Simulation summary

Compound & Symmetry & Theory & Imaginary part of the dielectric constant due to interband transitions at 3 eV & Imaginary part of the dielectric constant due to interband transitions at 5 eV \\
\hline
Nb2RhAl3 & P63/mmc & DFT-r2SCAN & 15 & 8.0 \\